Compound  Symmetry  Theory  Absorption cross section per unit volume of a small sphere in water from 400 to 700 nm [μm²/μm³]  Absorption cross section per unit volume of a small sphere in water from 700 to 1350 nm [μm²/μm³]
Y4SbSe3  Cmmm  r2SCAN+rVV10  22  18
ZrIrSi2  Cmcm  r2SCAN  16  5.4
Y3Cu11  No. 71  r2SCAN  21  4.3
P  No. 53  r2SCAN+rVV10  4.3  1.1
Sr2Cu2Sn  C2/c  r2SCAN  25  5.3
Zr3Zn4Al2  No. 12  r2SCAN  15  5.6
Au3GaBi2  No. 44  r2SCAN  9.8  2.6
Ba2MgIn  Fm-3m  r2SCAN  32  7.8
CrMnRuSi  No. 216  r2SCAN  8.6  3.4
B2 HoAu  -  r2SCAN  32  4.4
NbRhPdPt  No. 119  r2SCAN  6.4  4.0
Pt8Zn2Si  No. 12  r2SCAN  16  4.0